DFT results

trigonal PbMoF6 in P312 by PBEsol => E_f -2.38 eV/atom